Simulation summary

| Compound | Case | Theory | Remark | Spin-up minus spin-down s-electron count in the atomic PAW sphere [electrons] | n_p↑ − n_p↓ within the atomic PAW sphere [electrons] | n_d↑ − n_d↓ in the atom's PAW sphere [electrons] |
|---|---|---|---|---|---|---|
| amorphous InGaZnO4 (cooled at 3 K/ps) | Zn atom (neighbours O at 1.91, 1.92 and 1.96 Å; nearest metal In at 2.81 Å; 2.18 Å from the defect) at an O vacancy (charge +1; the missing O was bonded to 1 In, 1 Ga and 1 Zn; nearest metals In at 1.8 Å, Ga at 2.2 Å, Zn at 2.2 Å, Zn at 2.8 Å and Ga at 3.0 Å) | HSE06 on r2SCAN geometries | a learned potential made the glass; it may ionize in a larger cell; this form is never the stable one in HSE06 | 0.030 | 0.033 | 0.012 |